DFT results

* BiGaS3, sheet: PBEsol average nearest-neighbor distance 2.444 Å, distance between the outermost atomic planes 4.664 Å, lattice parameter a 3.588 Å, cell length b 10.56 Å, average Ga-site bond length (3 nearest neighbors) 2.359 Å
* Sr2TiSnO6 (Fm-3m), using the Sr2ZrSnO6 cell parameters: r2SCAN average nearest-neighbor distance 2.196 Å, average Ti-site bond length (6 nearest neighbors) 2.008 Å
* RuCuTi2 (P4/mmm), on the lattice of RuCuAl2: PBEsol average nearest-neighbor distance 2.569 Å, average Ti-site bond length (14 nearest neighbors) 2.743 Å
* Zr4Ti2NbMoSi8 (Cm), -2.4% uniaxial strain along [010], other dimensions held: PBE average nearest-neighbor distance 2.514 Å, min. Mo–1NN distance 2.627 Å, maximum first-shell Mo–neighbour separation r_max 2.795 Å
* InGa2P3 (P3m1), +1.5% biaxial strain in the (0001) plane, other dimensions held: PBEsol average nearest-neighbor distance 2.397 Å, min. Ga–1NN distance 2.357 Å, maximum first-shell Ga–neighbour separation r_max 2.427 Å
* MnFeP2Se6, sheet, on the lattice of MnFeP2S6: PBEsol average nearest-neighbor distance 2.261 Å, distance between the outermost atomic planes 3.253 Å, mean first-shell distance ⟨R⟩ for the Se site 2.208 Å
* MoVP2Br2 (P-6m2), on the lattice of MoVP2Cl2: r2SCAN+rVV10 average nearest-neighbor distance 2.502 Å, average Br-site bond length (3 nearest neighbors) 2.617 Å
* Fe3Co (R-3m), +1% uniaxial strain along [11-20], other dimensions held: PBE average nearest-neighbor distance 2.467 Å, min. Co–1NN distance 2.490 Å, maximum first-shell Co–neighbour separation r_max 2.508 Å
* V2WTi (Fm-3m), using the V2WMo cell parameters: PBEsol average nearest-neighbor distance 2.633 Å, average Ti-site bond length (8 nearest neighbors) 2.633 Å
* MnCoNi6 (P4/mmm), +1.6% biaxial (001) strain at constant perpendicular cell length: PBEsol average nearest-neighbor distance 2.471 Å, min. Co–1NN distance 2.459 Å, maximum first-shell Co–neighbour separation r_max 2.505 Å
* NbPt2S2Te4 (P3m1), +2% biaxial (0001) strain at constant perpendicular cell length: PBE+D3(BJ) average nearest-neighbor distance 2.625 Å, min. S–1NN distance 2.512 Å, maximum first-shell S–neighbour separation r_max 2.548 Å
* zinc-blende GaAs (F-43m), on the lattice of AlAs: r2SCAN average nearest-neighbor distance 2.458 Å, average Ga-site bond length (4 nearest neighbors) 2.458 Å
* ScZnInO4 (R3m), +2.25% biaxial (11-20) strain at constant perpendicular cell length: r2SCAN average nearest-neighbor distance 2.064 Å, min. Sc–1NN distance 1.990 Å, maximum first-shell Sc–neighbour separation r_max 2.171 Å
* InGaBAs3 (P3m1), using the InGaBP3 cell parameters: PBEsol average nearest-neighbor distance 2.214 Å, mean first-shell distance ⟨R⟩ for the As site 2.289 Å
* TaMoS4, two-dimensional crystal, +1.6% in-plane biaxial strain: PBEsol average nearest-neighbor distance 2.425 Å, distance between the outermost atomic planes 3.082 Å, min. S–1NN distance 2.420 Å, maximum first-shell S–neighbour separation r_max 2.465 Å
* Ba3LaSi8 (Cmmm), using the Ba3SrSi8 cell parameters: PBEsol average nearest-neighbor distance 2.696 Å, average La-site bond length (12 nearest neighbors) 3.385 Å
* IrCoSi2 (P21), +1% biaxial (001) strain at constant perpendicular cell length: PBEsol average nearest-neighbor distance 2.366 Å, min. Co–1NN distance 2.330 Å, maximum first-shell Co–neighbour separation r_max 2.898 Å
* MnFe2Pt2Ni7 (Pmmm), +2% [001] uniaxial strain, lateral dimensions fixed: PBE average nearest-neighbor distance 2.555 Å, min. Ni–1NN distance 2.525 Å, maximum first-shell Ni–neighbour separation r_max 2.680 Å
* Ba2LaSbO6 (R-3), +2% biaxial (0001) strain at constant perpendicular cell length: PBE average nearest-neighbor distance 2.244 Å, min. Ba–1NN distance 2.841 Å, maximum first-shell Ba–neighbour separation r_max 2.841 Å
* tungsten diselenide, two-dimensional crystal: PBE average nearest-neighbor distance 2.548 Å, distance between the outermost atomic planes 3.360 Å, lattice parameter a 3.318 Å, average Se-site bond length (3 nearest neighbors) 2.548 Å
* Sb2TiAlO6 (Pmm2), using the Sb2TiFeO6 cell parameters: PBEsol average nearest-neighbor distance 1.926 Å, average Al-site bond length (5 nearest neighbors) 1.900 Å
* trigonal selenium, +1.6% biaxial (10-10) strain at constant perpendicular cell length: PBE+D3(BJ) (remark: doubtful: the result may have an error that comes from the set-up or the analysis) average nearest-neighbor distance 2.445 Å
* PbAs2S4 (Pnma), +1.5% biaxial (010) strain at constant perpendicular cell length: PBE average nearest-neighbor distance 2.419 Å, min. S–1NN distance 2.280 Å, maximum first-shell S–neighbour separation r_max 2.519 Å
* Fe2YSi2 (I4/mmm), on the lattice of Fe2ZrSi2: PBEsol average nearest-neighbor distance 2.352 Å, average Y-site bond length (16 nearest neighbors) 2.974 Å
* iron disulfide (Pnnm), using the FeSe2 cell parameters: r2SCAN (remark: doubtful) average nearest-neighbor distance 2.364 Å
* MgLaHg2 (Fm-3m), +2% [110] uniaxial strain, lateral dimensions fixed: PBE average nearest-neighbor distance 3.217 Å, min. La–1NN distance 3.239 Å, maximum first-shell La–neighbour separation r_max 3.253 Å
* Sn4SSe7 (P3m1), using the W4SSe7 cell parameters: PBE+D3(BJ) average nearest-neighbor distance 2.744 Å, average Sn-site bond length (6 nearest neighbors) 2.827 Å
* AgInAu2Sn (P3m1), +2.4% biaxial (10-10) strain at constant perpendicular cell length: PBE average nearest-neighbor distance 2.855 Å, min. Sn–1NN distance 2.874 Å, maximum first-shell Sn–neighbour separation r_max 3.651 Å
* CaPbTi2O6 (P4/mmm), on the lattice of CaPbNb2O6: PBEsol average nearest-neighbor distance 2.154 Å, average Ti-site bond length (6 nearest neighbors) 2.004 Å
* Ba2ZrTiO6 (Amm2), +3% biaxial (001) strain at constant perpendicular cell length: PBEsol average nearest-neighbor distance 2.134 Å, min. Ba–1NN distance 2.798 Å, maximum first-shell Ba–neighbour separation r_max 3.071 Å
* Ba3BPO3 (P63/mmc), +2% biaxial (0001) strain at constant perpendicular cell length: PBEsol average nearest-neighbor distance 2.144 Å, min. Ba–1NN distance 2.711 Å, maximum first-shell Ba–neighbour separation r_max 2.797 Å
* TaGeC2 (P63mc), using the TaSiC2 cell parameters: LDA average nearest-neighbor distance 1.960 Å, average Ge-site bond length (4 nearest neighbors) 1.939 Å